First-principles data

We ran r2SCAN meta-GGA on Ta2MoCO2 (No. 6) and found that its mean distance from the O site to its 5 nearest neighbours is 2.228 Å.
We ran r²SCAN+SOC on Mg2Y2AgAu3 (No. 107) and found that its density of states within about 0.2 eV of the Fermi level is 0.474 states/eV per atom.